Computed values

cluster of 6 Al atoms on adsorbate-free Ge(100) in the p(2×2) buckled-dimer reconstruction, lowest-energy structure found, unreacted with the surface / PBEsol (remark: the same calculation in r2SCAN+rVV10 missed its lab check; may include a change of the surface itself; a larger cell may hold a lower, longer shape; rests on an intact structure that is metastable against reacting with the surface; the flat form isn't level) / dissociation energy for loss of one atom as an isolated adatom -0.08 eV
Ti_4 cluster on 1L-WS2, lowest-energy structure found, unreacted with the surface / rev-vdW-DF2 (remark: the same calculation in r2SCAN+rVV10 missed its lab check; rests on an intact structure that is metastable against reacting with the surface) / dissociation energy for loss of one atom as an isolated adatom 1.13 eV / fragmentation energy into adsorbed clusters of 2 and 2 atoms 2.85 eV
a 6-atom Cu cluster on α-cristobalite SiO2(101) with 4.9 Cl per nm², lowest form found, unreacted with the surface / PBEsol (remark: the same calculation in r2SCAN+rVV10 missed its lab check; the program warned about an electronic state) / dissociation energy for loss of one atom as an isolated adatom 2.93 eV
Rh_4 cluster on 1L-MoS2, lowest-energy structure found, unreacted with the surface / PBEsol (remark: the same calculation in r2SCAN+rVV10 missed its lab check; rests on an intact structure that is metastable against reacting with the surface) / dissociation energy for loss of one atom as an isolated adatom 0.94 eV
a 3-atom Al cluster on bare TiN(111), ending in Ti, lowest form found, unreacted with the surface / PBEsol (remark: the same calculation in r2SCAN+rVV10 missed its lab check; the program warned about an electronic state; the slab's magnetism may be an artefact) / dissociation energy for loss of one atom as an isolated adatom 0.94 eV
W6 on F-terminated α-Al2O3(0001) (bridging F density 15.3 nm⁻²), lowest-energy structure found, unreacted with the surface / r2SCAN+rVV10 (remark: this method missed its lab check; rests on an intact structure that is metastable against reacting with the surface; the program warned about an electronic state) / dissociation energy for loss of one atom as an isolated adatom 5.75 eV
a 5-atom Pt cluster on bare ZrN(100), lowest form found, unreacted with the surface / RPBE (remark: the same calculation in r2SCAN+rVV10 missed its lab check; a larger cell may hold a lower, longer shape; the program warned about an electronic state) / dissociation energy for loss of one atom as an isolated adatom 0.27 eV
Mg_4 cluster on 1L-WSe2, lowest-energy structure found, unreacted with the surface / r2SCAN+rVV10 (remark: this method missed its lab check; the program warned about an electronic state) / dissociation energy for loss of one atom as an isolated adatom 0.49 eV
a 4-atom Ti cluster on bare Si(100), with buckled dimers (p(2×2)), lowest form found, unreacted with the surface / r2SCAN+rVV10 (remark: this method missed its lab check; may include a change of the surface itself; an atom lies within the surface; a much lower form may have been missed; rests on an intact structure that is metastable against reacting with the surface; the flat form isn't level) / dissociation energy for loss of one atom as an isolated adatom 0.42 eV / fragmentation energy into adsorbed clusters of 2 and 2 atoms 1.14 eV
a 6-atom Ir cluster on Co(0001), lowest form found, unreacted with the surface / RPBE (remark: the same calculation in r2SCAN+rVV10 missed its lab check; a larger cell may hold a lower, longer shape; rests on an intact structure that is metastable against reacting with the surface) / dissociation energy for loss of one atom as an isolated adatom 1.54 eV / fragmentation energy into adsorbed clusters of 4 and 2 atoms 1.94 eV
a 5-atom Au cluster on Ir(111), lowest form found, unreacted with the surface / RPBE (remark: the same calculation in r2SCAN+rVV10 missed its lab check; a larger cell may hold a lower, longer shape) / dissociation energy for loss of one atom as an isolated adatom 0.13 eV